| Formula | Space group | Case | Theory | Remark | Result |
|---|---|---|---|---|---|
| H-terminated Ge(100)-(2×1) with one H per dimer atom | - | reaction Ge-H* + MoO2Cl2 → Ge-Cl* + MoHO2Cl (ligand's swap with surface hydrogen), 1.28 nm² cell | RPBE//r2SCAN+rVV10 | not checked against measurements | E_ads of the unreacted molecule (negative = bound) 0.38 eV; ΔE_rxn from the separated reactants to the separated products 0.65 eV; reaction energy from separated reactants to adsorbed products, before desorption 1.19 eV; product desorption energy -0.54 eV |
| an isolated pair of neutral C and Ne atoms | - | lowest electronic state found | scalar-relativistic r2SCAN | - | HOMO eigenvalue at an interatomic distance of 1.3 Å -5.19 eV; HOMO eigenvalue at an interatomic distance of 1.4 Å -5.40 eV; HOMO eigenvalue at an interatomic distance of 1.5 Å -5.59 eV; HOMO eigenvalue at an interatomic distance of 1.6 Å -5.75 eV; HOMO eigenvalue at an interatomic distance of 1.8 Å -6.03 eV; HOMO eigenvalue at an interatomic distance of 2 Å -6.23 eV |
| beta-trisilicon tetranitride | P63/m | Zn_Si, in its lowest form at each charge | r²SCAN | the supercell may bias an open shell's anisotropy; not checked against measurements | lowest principal value of the elastic dipole tensor for q = -1, EF = E_VBM (positive = expansive) 11.1 eV; second-largest principal value of the elastic dipole tensor Pij at q = -1 with the Fermi level at the valence band edge (positive sign for expansion) 12.3 eV; largest principal value of the elastic dipole tensor in charge state -1 with the Fermi level at the VBM (positive for lattice expansion) 17.9 eV |
| an O vacancy near the interface of SiO2 on the polar faces of 4H-SiC | - | 3.1 Å into the amorphous SiO2 from interface 1, the Si face, (0001), of 4H-SiC against SiO2, at a site bonded to 2 Si | HSE06 | one site in one model; this method missed its lab check | A_iso(29Si) of the atom with the highest spin population, q = +1 -1186.4 MHz |
| amorphous In-Ga-Zn oxide (In:Ga:Zn = 2:1:1) | - | Zn atom (bonded to 4 O; 3.75 Å from the defect) at interstitial H (charge +1; as a hydroxyl; nearest metals In at 2.6 Å, In at 2.8 Å, Ga at 2.8 Å, In at 2.9 Å and Ga at 3.1 Å) | HSE06 on r2SCAN geometries | such values missed their lab check; a learned potential made the glass | ⁶⁷Zn quadrupole coupling C_Q (eQV_zz/h) 9.5 MHz |
| methylated amorphous SiO2 (a model of SiOCH), with 2.8 Si-CH3 and 1.4 OH per nm² | - | reaction O-H* + Al(iBu)3 → O-Al(iBu)2* + isobutane (Al(iBu)3 = triisobutylaluminium), 1.45 nm² cell | rev-vdW-DF2//r2SCAN+rVV10 | r2SCAN+rVV10 missed its lab check on barriers; crowded by its periodic images; one patch of a glass that a learned potential made; the slab may have a lower form | surface reaction barrier starting from the adsorbed state 0.27 eV |
| P42/mnm SnO2 with [S_O] = 1.7×10²¹ cm⁻³ (3.12% of O sites) | - | periodic array of neutral dopants, at the undoped r2SCAN lattice, site symmetry m, no spin-orbit coupling | HSE06 on r2SCAN geometries | not checked against measurements | computed undoped band-gap energy Eg0 2.827 eV |
| PCl3 precursor or reactant on an unpassivated monoclinic ZrO2(-111) surface | - | coverage 0.75 per nm², reacted: split into PCl2 (on O and Zr) and Cl (on Zr), 1 P-Cl bond opened | r2SCAN+rVV10 | not checked against measurements; other products may be lower | adsorption energy with surface reaction, referenced to the gas-phase molecule (exothermic negative) -3.08 eV |
| gaseous C2F5CN⁺ | - | doublet, much stretched, cation of: pentafluoropropionitrile | ωB97X-D3(BJ) | DFT may falsely share the charge between the ion's pieces | shortest C–F distance 1.273 angstrom; shortest C-C distance 1.429 Å; shortest C–N distance 1.152 angstrom |
| 3C-carborundum | - | Cr_i | HSE06 | a lower state may be missing; a further charge may be stable; this method missed its lab check | lower end of the stable charge-state range 0.00 e |
| alpha-aluminum(III) oxide | - | Fe_Al, charge +2, spin 3/2, about C3 symmetry, nucleus: Al with 6 O at 1.85 to 1.95 Å, 3.3 Å from the atom with the most spin, mean of 3 alike | PBEsol on HSE06 geometries | the isotropic part lacks core polarization | isotropic ²⁷Al HFCC -0.19 MHz; ²⁷Al anisotropic hyperfine constant b (A∥ = a + 2b) 0.74 MHz |
| missing O atom near the interface of amorphous Al2O3 with amorphous InGaZn4O7 | - | 2.6 Å into the amorphous InGaZn4O7 from interface 2, at a site bonded to 3 In | TASK | one site in one model; a metastable level in HSE06; the glass itself may hold the carrier; not converged with the cell's size; a lower structure may be missing; the same calculation in HSE06 missed its lab check | Et − Ev (+2/+1), a-InGaZn4O7 1.65 eV |
| baddeleyite-type hafnium(IV) oxide | - | Re_Hf, net spin 1 μB at charge -4 and 0 μB at charge -5 | HISS | an unsure charge correction; the host also self-traps holes; such values missed their lab check | vertical emission energy for radiative capture of a hole by the defect in charge state -5 5.06 eV |
| alpha-elemental magnesium | - | - | PBEsol + Boltzmann transport | - | electron-phonon resistivity at 673 K along [100] 9.39 μΩ cm; electron-phonon resistivity at 673 K along [001] 7.94 μΩ cm; directionally averaged electron-phonon resistivity at 673 K 8.85 μΩ cm |
| diamond cubic elemental silicon | - | S_Si, charge +1, 1 unpaired electron, no free-carrier scattering, 1e20 defects/cm³ | HSE06 (partly with r2SCAN force constants) + T-matrix and Boltzmann transport | the same calculation in r2SCAN missed its lab check on dopants that give free carriers; leaves out scattering by the defect's spin or reorientation; from a small supercell, whose images affect the defect strongly | mean phonon relaxation rate due to defect scattering at 1 THz 1.3 ns⁻¹; mean phonon relaxation rate due to defect scattering at 1.5 THz 10 ns⁻¹; mean phonon relaxation rate due to defect scattering at 2 THz 78 ns⁻¹; mean phonon relaxation rate due to defect scattering at 3 THz 190 ns⁻¹; mean phonon relaxation rate due to defect scattering at 4 THz 100 ns⁻¹; mean phonon relaxation rate due to defect scattering at 6 THz 110 ns⁻¹ |
| hydrogenated amorphous silicon carbonitride (SiCN:H) with 39% H (modelled as Si36N22C28H54) | - | one NH3 molecule, at one cell's lowest site, centred 2 Å from the nearest atom of the undisturbed glass, closest contact N to H 1.90 Å | PBE0-D3(BJ) on r2SCAN+rVV10 geometries | not checked against measurements; the glass is a bond-switching model | energy of solution from the gas phase (negative if energetically favourable) -0.60 eV |
| Pca2₁ Hf0.5Zr0.5O2 with 6.25% Sc on cation sites, compensated by vacancies on 1.56% of O sites | - | (001) film at -3% biaxial strain, one quasi-random Hf15Zr15Sc2O63 cell | r2SCAN+rVV10 | - | mean atomic charge of Sc from Bader analysis 2.10 e; mean atomic charge of Hf from Bader analysis 2.72 e; mean atomic charge of Zr from Bader analysis 2.68 e; mean atomic charge of O from Bader analysis -1.35 e |
| Si–Si bond-breaking reaction in H2O solution between the F⁻ anion and an edge Si(OH)F-Si unit of the H-saturated Si10 cage representing a silicon (100) facet | - | 3 further explicit waters, etchant at 1 mol/L, associative path | r2SCAN-D4/SMD//B3LYP-D4 | this method missed its lab check | complexation free energy at 25 °C (reactant complex minus separated reactants) 8.8 kJ mol⁻¹; G_rel of the 1st intermediate (adduct, T = 25 °C, referenced to separated reactants) 3.6 kJ mol⁻¹; free energy of intermediate 2, with the bond cleaved and a new group on the centre, relative to the isolated reactants at 25 °C 13.1 kJ mol⁻¹; Gibbs energy ΔG of transition state 3 (hydrogen transfer step) with respect to infinitely separated reactants at 25 °C 7.5 kJ mol⁻¹; product-complex free energy at 25 °C, referenced to the free reactants -89.7 kJ mol⁻¹ |
| clean silicon (001) 2×1 surface with one tin atom in the nearest like top-layer site not bonded to the site | - | reaction PH3(g) → PH2* + H* (dissociative adsorption) at the two atoms of one dimer (bare Si and bare Si), 2.36 nm² cell | r2SCAN+rVV10 | not checked against measurements | reaction energy relative to the separated reactants -2.33 eV |
| crystalline InGaZnO4 (R3m) containing 7.7×10²⁰ cm⁻³ of substitutional H on 1.56% of the O positions | - | crystal with Ga and Zn in separate layers, periodic array of neutral dopants, site beside 1 Ga and 3 Zn, at the undoped r2SCAN lattice, no spin-orbit coupling | LAK on r2SCAN geometries | not checked against measurements | EF relative to the CB edge (undoped host, rigid bands, equal number of added electrons) 0.971 eV; Fermi-level density of states N(EF) for the same number of electrons in rigid host bands 1.5e+21 per eV per cm³ |
| reduced-density amorphous InGaZnO4 (ρ = 4.75 g cm⁻³) | - | O atom (bonded to 1 In, 1 Ga and 1 Zn; 2.63 Å from the defect) at interstitial H (charge -1; as H on metal; nearest metals In at 1.9 Å, In at 2.1 Å, In at 2.8 Å, In at 2.8 Å and Zn at 2.9 Å) | HSE06 on r2SCAN geometries | such values missed their lab check; a learned potential made the glass; the structure isn't a minimum in HSE06; usually not the lowest form at this charge | ¹⁷O C_Q 4.06 MHz |
| reaction Mo(N(CH3)2)* → Mo* + N(CH3)2* on Mo(110) precovered with 10.7 O per nm² | - | 1.12 nm² cell | rev-vdW-DF2 | this method puts whole depositions too far uphill; the layer rearranges into a higher form than its reference, and a lower one may exist; the layer has a lower arrangement that the search missed | reaction energy at infinite separation of the adsorbed species 0.31 eV |
| yttrium and phosphorus co-doped HfO2, monoclinic P21/c polymorph, 9.38% and 9.38% of cation sites respectively | - | stress-free, one quasi-random Hf26Y3P3O64 cell | r2SCAN+rVV10 | - | mean atomic charge of Y from Bader analysis 2.24 e; mean atomic charge of Hf from Bader analysis 2.72 e; mean atomic charge of P from Bader analysis 3.87 e; mean atomic charge of O from Bader analysis -1.39 e |
| two-atom system of uncharged Ru and Bi in free space | - | lowest electronic state found, positive if the Bi end is positive | scalar-relativistic r2SCAN | - | dipole moment at a separation of 1.5 Å 1.07 D; dipole moment at a separation of 1.6 Å 0.42 D; dipole moment at a separation of 1.8 Å -0.01 D; dipole moment at a separation of 2 Å -0.10 D; dipole moment at a separation of 2.2 Å -0.26 D; dipole moment at a separation of 2.4 Å -0.54 D |